First-principles data

## monoclinic zirconia, Cl atom occupying an O lattice site adjacent to a F atom occupying an O lattice site (Cl_O–F_O), charge -1, spin 1/2, on the O site with 3 Zr at a mean 2.09 Å and the O site with 3 Zr at a mean 2.09 Å, about C1 symmetry, nucleus: Zr with 6 O at 2.09 to 2.37 Å and 1 Cl at 2.49 Å, with the most spin
HSE results
remark: hardly checked against measurements for such a metal; this charge is never the stable one; much of the isotropic part may be the PAW potential's error; the isotropic part is numerically unsure by about 3 MHz; the orbital term is left out, and may be large; the isotropic part lacks core polarization
⁹¹Zr isotropic hyperfine coupling constant: 52.4 MHz

## HfZrO4 (HZO) [Pc], Al atom occupying a Zr lattice site adjacent to a Si atom occupying a Hf lattice site (Al_Zr–Si_Hf), polar orthorhombic phase, Hf and Zr in alternate (001) planes, charge 0, spin 1/2, about C1 symmetry, nucleus: Zr with 7 O at 2.03 to 2.33 Å, 3.58 Å from the atom with the most spin
PBEsol on HSE06 geometries results
remark: a lower, rearranged state exists; the isotropic part is numerically unsure by about 3 MHz; the isotropic part lacks core polarization
⁹¹Zr isotropic hyperfine coupling constant: 3.89 MHz

## wurtzite aluminum nitride, Si atom occupying an Al lattice site adjacent to a Zr atom occupying an Al lattice site (Si_Al–Zr_Al), charge +1, spin 1/2, about C1 symmetry, nucleus: Zr with 5 N at 2.03 to 2.73 Å, part of the defect and with the most spin
PBEsol on HSE06 geometries results
remark: hardly checked against measurements for such a metal; much of the isotropic part may be the PAW potential's error; the isotropic part is numerically unsure by about 3 MHz; the orbital term is left out, and may be large; the isotropic part lacks core polarization
⁹¹Zr isotropic hyperfine coupling constant: 54.5 MHz

## zircon-type ZrSiO4, F atom occupying an O lattice site adjacent to a La atom occupying a Zr lattice site (F_O–La_Zr), charge -1, spin 1/2, about Cs symmetry, nucleus: Zr with 7 O at 2.14 to 2.35 Å and 1 F at 2.38 Å, with the most spin
HSE results
remark: hardly checked against measurements for such a metal; this charge is never the stable one; much of the isotropic part may be the PAW potential's error; the isotropic part is numerically unsure by about 3 MHz; the orbital term is left out, and may be large; the isotropic part lacks core polarization
⁹¹Zr isotropic hyperfine coupling constant: 174 MHz